When olivine-type calcium thiosilicate is calculated with r2SCAN meta-GGA, the implicit (volume expansion) part of the temperature derivative of the energy gap at room temperature is -0.02 meV/K, the zero-point lattice expansion (ZPLE) contribution to the band gap ZPR is -2 meV and the ΔE_g(300 K) from thermal expansion (incl. zero-point) is -7 meV.
We ran r2SCAN meta-GGA on wurtzite CdS in P63mc and found that its implicit (volume expansion) part of the temperature derivative of the energy gap at room temperature is -0.03 meV/K, its zero-point lattice expansion (ZPLE) contribution to the band gap ZPR is -11 meV and its ΔE_g(300 K) from thermal expansion (incl. zero-point) is -14 meV.
We ran r2SCAN meta-GGA on Na3AlP2 in Ibam and found that its explicit (electron-phonon) part of the temperature derivative of the energy gap at room temperature is -0.51 meV/K, its electron-phonon zero-point renormalization of the band gap (fixed lattice) is -168 meV and its electron-phonon renormalization of the band gap at room temperature (fixed lattice) is -268 meV.
When CaSc2Se4 (calcium scandium selenide) in P2/m, No. 10 is calculated with r2SCAN meta-GGA, the explicit (electron-phonon) part of the temperature derivative of the energy gap at room temperature is -0.21 meV/K, the electron-phonon zero-point renormalization of the band gap (fixed lattice) is -85 meV and the electron-phonon renormalization of the band gap at room temperature (fixed lattice) is -118 meV.